DFT results

[one-shot HSE06 on r2SCAN+rVV10 orbitals and geometries] substrate-free film with 6 layers of cations cut parallel to (001) from a theta-phase Al₂O₃ crystal (C2/m), 2×1 slab with NH₃ adsorbed on both sides, 1 per 34 Å² on each, indexed to a 11.8 × 2.9 × 5.6 Å cell (remark: not checked against measurements; sensitive to the arrangement of H): change in ionisation energy from the bare film (from the bulk band edge, mean of both faces) = -3.10 eV